| Formula | Symmetry | Case | Functional | Remark | Electron affinity [eV] |
|---|---|---|---|---|---|
| (110)-oriented zircon-type TmVO4 surface | - | 5.0 Å film | HSE06 | - | 4.1 |
| (010)-oriented Cu2O3 surface | Fdd2 | 5.9 Å film | HSE06 | - | 6.4 |
| (010)-oriented In5NP2As2 surface | Cm | 4.1 Å film | r2SCAN | - | 3.6 |
| (010)-oriented In4GaAs3Sb2 surface | Cm | 6.6 Å film | SOGGA | - | 4.5 |
| (110)-oriented Sr2AuBi surface | Fm-3m | 8.3 Å film | HSE06 | - | 3.1 |
| ScIn2N3 | Immm | (010) surface, 4.6 Å film | PBEsol | - | 3.6 |
| Sc2BiSbTe6 | Pm | sheet, 1 layer | LDA | doubtful | 3.8 |
| (11-20)-oriented Cd4HgS2Se3 surface | R3m | 8.5 Å film | BLYP | - | 4.1 |
| (100)-oriented InAl4P5 surface | I-4 | 17.5 Å film | HISS | - | 4.1 |
| (11-20)-oriented BaMgBiH surface | P3m1 | 12.0 Å film | SCAN | - | 2.8 |
| Ge4SSe3 | - | sheet | HSE06 | - | 3.2 |
| (110)-oriented ScSeS surface | C2/m | 14.5 Å film | r2SCAN | - | 3.6 |
| (100)-oriented In2Ga2S3Se3 surface | C2 | 9.5 Å film | mBEEF | - | 5.1 |
| Sb2SSe2 | R-3m | sheet, 1 layer | HSEsol | - | 4.9 |
| HfP2O6F2 | P-3m1 | sheet, 3 layers | MGGAC | - | 2.8 |
| CsIF6 | R-3 | (11-20) surface, 4.1 Å film | HISS | - | 3.1 |